Formula, Symmetry, Functional, Remark, ΔEf [eV atom⁻¹], observed
wurtzite indium mononitride, -, PW91, doubtful: it includes the strain energy of another functional's geometry, 0.08, formation enthalpy = -4.2 kcal/mol (298 K)
NbGeO4, I-4m2, r²SCAN, doubtful: it includes the strain energy of another functional's geometry, -2.06, -
Bi4SeS, P-3m1, PBE+D3(BJ), -, -0.19, -
La2SnN2S2, P-6m2, LAK, doubtful: it includes the strain energy of another functional's geometry, -0.99, -
GeHfO4, Cmmm, SevenNet-l3i5 (machine-learned potential), -, -2.52, -
Ba2BiNbO6, P4/mmm, GGA-PBEsol, -, -2.46, -
Sn2SbTaO6, Pmm2, GGA-PBE, doubtful: it includes the strain energy of another functional's geometry, -1.47, -
Ba2CaZr3O9, Cmmm, GGA-PBEsol, -, -3.31, -